rev-vdW-DF2 run on the reaction CH2CC* → CHCC* + H* on Ni/Si-terminated NiSi(111) (remark: this method missed its lab check) finished: E_a from the adsorbed reactant = 0.78 eV
DD-PBE0 on r2SCAN geometries run on an extra Ru atom in amorphous HfAl2O5, Fermi level at mid-gap (remark: not checked against measurements; a learned potential made the glass) finished: minimum-energy charge state q = 2 e
RPBE on r2SCAN geometries run on adsorbate-free buckled-dimer Si(100)-p(2×2) surface, one impact of a neutral 50 eV Ar atom, incident along the normal, aimed at a point 0.1 Å from the highest Si atom, on a line that passes 0.10 Å from Si at the top and 1.82 Å from Si 1.4 Å below the top, slab at 0 K, at the moment of the greatest force on the projectile (remark: not checked against measurements; one trajectory, not a mean) finished: potential energy U, with U = 0 for the slab at rest and the projectile infinitely far away = 20.61 eV
a collision-limit estimate on r2SCAN-D4//PBE0-D3(BJ) run on the gas-phase reaction W(OMe)6 → W(OMe)5 + OMe (remark: not checked against measurements) finished: log10 of the upper limit to the high-pressure-limit rate constant (s⁻¹) at 200 °C = -16.7, log10 of the upper limit to the high-pressure-limit rate constant (s⁻¹) at 300 °C = -10.3, log10 of the upper limit to the high-pressure-limit rate constant (s⁻¹) at 400 °C = -5.8
r2SCAN+rVV10 run on ZrCp(NMe2)3 adsorbed on bare monoclinic ZrO2(-111), coverage 0.75 per nm², intact (remark: not checked against measurements) finished: adsorbate binding energy E_b (more negative = stronger binding) = -2.75 eV
HSE06 hybrid DFT run on rutile titanium(IV) oxide [#136], titanium-site molybdenum (MoTi) finished: q_max (stable charge states) = 2 e, minimum stable charge state = -1 e
r2SCAN molecular dynamics run on fluorinated monoclinic HfO2(-111) surface with 18.3 F atoms per nm², one impact of a neutral 15 eV Ar atom, incident along the normal, aimed at a point 0.1 Å from the highest Hf atom, on a line that passes 0.54 Å from F 1.8 Å above the top and 0.10 Å from Hf at the top, slab at 0 K (remark: not checked against measurements; one trajectory, not a mean) finished: angle between the outgoing direction of the reflected Ar and the surface normal = 35 °, θ_scat of reflected Ar (measured from the incident direction) = 145 °
LAK on r2SCAN geometries run on amorphous Ga-Zn oxide (Ga:Zn = 2:1), Ga atom (bonded to 4 O; 2.37 Å from the defect) at an O vacancy holding one H (charge +1; as H on metal; the missing O was bonded to 2 Ga and 2 Zn; nearest metals Ga at 1.8 Å, Zn at 2.1 Å, Ga at 2.4 Å, Zn at 2.6 Å and Ga at 3.4 Å) (remark: such values missed their lab check; a learned potential made the glass; the sign means little, as η is near 1) finished: nuclear quadrupole coupling constant C_Q of ⁷¹Ga = -23.7 MHz
r2SCAN-D4/SMD//B3LYP-D4 with no outer waters run on H2O/Cl⁻ ligand exchange in water ([CoCl5(H2O)]²⁻ → [CoCl6]³⁻) (remark: the same calculation in ωB97M-V/SMD missed its lab check; the method's mean absolute error on like measurements is 8.8 log units; a closed shell was kept, though an open one is lower; a species may have a lower form) finished: log K for binding at 25 °C = -6.3
LAK on r2SCAN geometries run on amorphous ternary oxide containing gallium and zinc in a mole ratio of 5 to 1, Ga atom (bonded to 4 O; 3.28 Å from the defect) at interstitial H (charge -1; as a hydroxyl; nearest metals Ga at 2.6 Å, Zn at 2.7 Å, Ga at 3.1 Å, Ga at 3.2 Å and Ga at 3.3 Å) (remark: such values missed their lab check; a learned potential made the glass; metals trap two of the electrons, and in HSE06 such forms are almost never as stable as charge +1; includes a lasting rearrangement of the glass) finished: nuclear quadrupole coupling constant C_Q of ⁷¹Ga = 25.4 MHz
PBEsol on r2SCAN geometries run on titanium(III) nitride [#225], interstitial copper (Cu_i) diffusion (remark: not checked against measurements) finished: activation energy for migration in three dimensions = 1.27 eV, solution energy at the highest saddle point, relative to bulk Cu = 8.94 eV
ωB97M-V//ωB97X-D3(BJ) run on gas-phase dissociation AuCl(CNMe) → Au(CNMe) + Cl, CNMe: methyl isocyanide (remark: not checked against measurements) finished: BDE at 0 K = 4.80 eV
HSE06 hybrid DFT run on cubic diindium trioxide, indium-site chromium (CrIn), charge +1, spin 1, on the In site with 6 O at a mean 2.19 Å, about C2 symmetry, nucleus: O with 1 Cr at 1.91 Å and 3 In at 2.26 to 2.32 Å, 1.91 Å from the atom with the most spin, mean of 2 alike finished: principal component of A(¹⁷O) with the smallest absolute value = 1.26 MHz, principal component of A(¹⁷O) with the second-largest magnitude = -4.73 MHz, largest-magnitude principal value of the ¹⁷O hyperfine tensor = 13.0 MHz, core-polarisation term of the isotropic ¹⁷O HFCC = -3.02 MHz
HSE06 on r2SCAN geometries run on amorphous phase of In-Ga-Zn-O with 5:1:3 cation stoichiometry, O atom (bonded to 2 In, 1 Ga and 1 Zn; 3.52 Å from the defect) at an O vacancy (charge 0; the missing O was bonded to 4 In; nearest metals In at 1.8 Å, In at 2.2 Å, In at 2.3 Å, In at 2.5 Å and In at 3.7 Å) (remark: such values missed their lab check; a learned potential made the glass) finished: ¹⁷O NMR quadrupolar coupling parameter C_Q = 2.20 MHz
RPBE ΔSCF on r2SCAN+rVV10 geometries run on 0.25 ML O(fcc)/Ir(111)-(2×2), C atom (in C6H19N3Si; bonded to 3 H and N; one of 6 alike) of reacted SiH(NMe2)3 (rearranged), coverage 0.98 per nm² (remark: its lab check passed, but had no case like this; other products may be lower) finished: E_B(C 1s) (E_F = 0, calibrated to one experimental line) = 285.62 eV
PBE0-D3(BJ)/SMD//B3LYP-D4 run on aqueous-phase scission of the silicon–oxygen bond in Si(OH)2F-OSi(OH)3 (a molecular model for SiO2) by H3PO4, 3 further explicit waters, etchant at 1 mol/L, associative path (remark: this method missed its lab check) finished: ΔG of the product complex vs. separated reactants (25 °C) = 25.0 kJ/mol
r2SCAN meta-GGA run on cobalt at a Σ5 coincidence-site-lattice symmetric tilt boundary in fcc Cu, (310) plane and [001] tilt axis, 1.24 solute atoms per nm² (remark: this method missed its lab check; the functionals disagree on the sign) finished: impurity segregation energy at its preferred segregation site, relative to its preferred site in bulk copper (negative if bound) = -0.10 eV
RPBE//rev-vdW-DF2 run on CO* → C* + O* on C-precovered Mo(110) (8.9 C atoms/nm²), 1.12 nm² cell (remark: the layer has a lower arrangement that the search missed; the surface itself rearranges; the layer rearranges into a higher form than its reference, and a lower one may exist; may include a further rebuilding of the surface) finished: coverage-induced shift of the transition-state energy from its clean-surface value, both relative to the gas phase = -0.48 eV
HSE06 hybrid DFT run on hafnon (hafnium(IV) silicate), interstitial gallium (Ga_i) diffusion, path: the lowest for long-range travel along one line, charge +1 (remark: not checked against measurements) finished: diffusion energy barrier = 0.13 eV, migration volume ΔV_m = ∂E_m/∂P = 1.5 Å³, dE_m/dε for in-plane biaxial strain, (001) plane (ε > 0 in tension) = -52 meV/%, slope of the hopping barrier versus tensile strain for uniaxial loading along [100] = -25 meV/%
scalar-relativistic PBE0 run on neutral Ge atom interacting with a neutral Tl atom in vacuum, lowest electronic state found, relative to the separate atoms (remark: not checked against measurements) finished: pair interaction energy at an interatomic distance of 0.35 Å = 8944.3 eV, pair interaction energy at an interatomic distance of 0.4 Å = 6161.5 eV, pair interaction energy at an interatomic distance of 0.45 Å = 4357.9 eV, pair interaction energy at an interatomic distance of 0.5 Å = 3113.2 eV, pair interaction energy at an interatomic distance of 0.6 Å = 1643.2 eV, pair interaction energy at an interatomic distance of 0.7 Å = 934.3 eV
r2SCAN meta-GGA run on magnesium monoxide [#225], (311) cleavage, cut between atomic planes 0.63 Å apart, with O outermost on one side and Mg on the other (remark: on a k-mesh that may miss the band edges) finished: calculated E_g (rigid opening δ = 1.4 Å) = 0.76 eV, calculated E_g (rigid opening δ = 1.9 Å) = 0.00 eV, calculated E_g (rigid opening δ = 2.6 Å) = 0.03 eV, calculated E_g (rigid opening δ = 3.6 Å) = 0.00 eV
rev-vdW-DF2//r2SCAN+rVV10 run on atomic F adsorbed on α-cristobalite SiO2(101) with 4.9 Cl per nm², coverage 0.61 per nm², reacted: on 1 Si, Cl came loose from the slab, and in the surface 1 Si-Cl bond opened (remark: not checked against measurements; other products may be lower) finished: reactive adsorption energy relative to the gas-phase molecule (negative = exothermic) = -2.53 eV
RPBE + dilute-defect thermodynamics with r2SCAN vibrations run on Ni2Al3 [#164], aluminum antisite on the nickel site (AlNi) (remark: not checked against measurements) finished: log10 c_eq (per lattice site) at 400 °C, stoichiometric composition = -4.2, log10 of the equilibrium defect concentration per lattice site at 400 °C with 0.2 at.% excess Al = -2.7, log10 of the equilibrium defect concentration per lattice site at 400 °C with 0.2 at.% excess Ni = -6.6
GGA-PBEsol run on ruthenium monosilicide [#221], off-center B_Si (remark: not checked against measurements) finished: ΔE_f relative to the most stable B site (Ru-rich limit set by E_f = 0 for a native defect) = 0.00 eV, ΔE_f relative to the most stable B site (Si-rich limit set by E_f = 0 for a native defect) = 0.24 eV, relative formation energy of B (most stable site = 0) at chemical potentials midway between the two limits = 0.00 eV
r2SCAN meta-GGA run on osmium [#194], isolated 2.38 nm thick (0001) slab, 11 atomic layers, 300 K, current along [1-100] (remark: not checked against measurements) finished: width-normalised ballistic conductance for a chemical potential shift of -0.2 eV = 38.3 G₀/nm, width-normalised ballistic conductance for a chemical potential shift of -0.1 eV = 37.6 G₀/nm, width-normalised ballistic conductance for a chemical potential shift of +0.1 eV = 37.5 G₀/nm, width-normalised ballistic conductance for a chemical potential shift of +0.2 eV = 37.5 G₀/nm
r2SCAN with spin–orbit coupling run on Nb3In [Pm-3n], r2SCAN structure (remark: the lattice has imaginary phonons at 295 K in one or more functionals) finished: mean Fermi velocity v_F = 2.88 ×10⁵ m/s
rev-vdW-DF2 run on the reaction Al(CH3)3F* → Al(CH3)3* + F* on Al-terminated RuAl(100) finished: length of the breaking Al-F bond in the transition state = 3.36 Å, imaginary frequency of the transition state (magnitude, rigid slab) = 73 cm^-1, q_Bader(ads) at the TS = -1.25 e, ZPE correction to the forward barrier = -0.02 eV
r2SCAN+rVV10//rev-vdW-DF2 run on Al(CH3)Cl* → Al(CH3)* + Cl* on Al/Ir-terminated IrAl(110) (remark: the same calculation in rev-vdW-DF2 missed its lab check) finished: E_a from the adsorbed reactant = 0.14 eV
rev-vdW-DF2 run on free-standing 2H-MoS2 monolayer with an adsorbed Pd atom (remark: such values missed their lab check) finished: charge-state transition level (+/0) referenced to the VBM = -0.25 eV, charge-state transition level (+/0) under the CBM = 1.98 eV, CTL (+1/0) w.r.t. vacuum = -6.41 eV
r2SCAN on HSE06 geometries run on sinoite (disilicon dinitride oxide), nitrogen-site carbon paired with nitrogen-site carbon (CN–CN), charge +1, spin 1/2, about C1 symmetry, nucleus: C with 3 Si at 1.84 to 1.86 Å, part of the defect, 2.68 Å from the atom with the most spin (remark: this charge is never the stable one) finished: net unpaired spin inside the atomic Voronoi polyhedron = 0.228 electrons
scalar-relativistic PBE0 run on neutral Ne atom interacting with a neutral Au atom in vacuum, lowest electronic state found, head-on collision, by centre-of-mass energy (remark: not checked against measurements) finished: distance of closest approach at 1 eV = 2.094 Å, distance of closest approach at 3 eV = 1.791 Å, distance of closest approach at 10 eV = 1.496 Å, distance of closest approach at 30 eV = 1.250 Å, distance of closest approach at 100 eV = 0.984 Å, distance of closest approach at 300 eV = 0.750 Å
ωB97M-V//ωB97X-D3(BJ) run on protonolysis reaction MoF5(g) + HCl(g) → MoClF4(g) + HF(g) (remark: this method missed its lab check on activation energies) finished: enthalpy of activation at 298 K (doublet pathway, from separated reactants) = 1.7 kJ/mol